{"compound": "chalcopyrite ZnSiAs2", "space_group": "I-42d", "method": "Boltzmann equation in r2SCAN", "share of the lattice thermal conductivity that is tunnelling between modes at 300 K by the Boltzmann equation in r2SCAN [%]": 0.71, "ratio of the best direction's lattice thermal conductivity to the worst's at 300 K by the Boltzmann equation in r2SCAN": 1.09, "lattice thermal conductivity in its worst direction at 300 K by the Boltzmann equation in r2SCAN [W/(m K)]": 20.84, "mean width of the phonons, as a share of their frequency, at 300 K by the Boltzmann equation in r2SCAN [%]": 0.46, "mean lattice thermal conductivity at 300 K by the Boltzmann equation in r2SCAN [W/(m K)]": 22.06, "measured": "thermal conductivity = 14 W/(m K) (298 K)"}
{"compound": "orthorhombic As2Rb2Si", "space_group": "Ibam", "method": "Boltzmann equation in r2SCAN", "share of the lattice thermal conductivity that is tunnelling between modes at 300 K by the Boltzmann equation in r2SCAN [%]": 8.01, "ratio of the best direction's lattice thermal conductivity to the worst's at 300 K by the Boltzmann equation in r2SCAN": 3.70, "lattice thermal conductivity in its worst direction at 300 K by the Boltzmann equation in r2SCAN [W/(m K)]": 0.67, "mean width of the phonons, as a share of their frequency, in r2SCAN at 300 K [%]": 2.7, "mean lattice thermal conductivity in r2SCAN at 300 K [W/(m K)]": 1.32}
{"compound": "Ga2SiS", "space_group": "I-42d", "method": "Boltzmann equation in r2SCAN", "share of the lattice thermal conductivity that is tunnelling between modes at 300 K by the Boltzmann equation in r2SCAN [%]": 2.00, "ratio of the best direction's lattice thermal conductivity to the worst's at 300 K by the Boltzmann equation in r2SCAN": 1.04, "lattice thermal conductivity in r2SCAN at 300 K in the worst direction [W/(m K)]": 13.0, "mean width of the phonons, as a share of their frequency, at 300 K by the Boltzmann equation in r2SCAN [%]": 1.50, "mean lattice thermal conductivity at 300 K by the Boltzmann equation in r2SCAN [W/(m K)]": 13.10}
{"compound": "tetragonal ordered BeTe0.75Se0.25", "space_group": "P-4m2", "method": "Boltzmann equation in r2SCAN+rVV10", "share of the lattice thermal conductivity that is tunnelling between modes at 300 K by the Boltzmann equation in r2SCAN [%]": 0.00, "ratio of the best direction's lattice thermal conductivity to the worst's at 300 K by the Boltzmann equation in r2SCAN": 1.42, "lattice thermal conductivity in its worst direction at 300 K by the Boltzmann equation in r2SCAN [W/(m K)]": 33.18, "mean width of the phonons, as a share of their frequency, at 300 K by the Boltzmann equation in r2SCAN [%]": 0.30, "mean lattice thermal conductivity at 300 K by the Boltzmann equation in r2SCAN [W/(m K)]": 42.36}